PET-OMat-S (machine-learned potential) gives RuFe2Pd in P4/mmm an E_form of 0.13 eV atom⁻¹.

DFT (PBE) predicts that MnHgPI in P3m1 has an E_form of -0.05 eV atom⁻¹.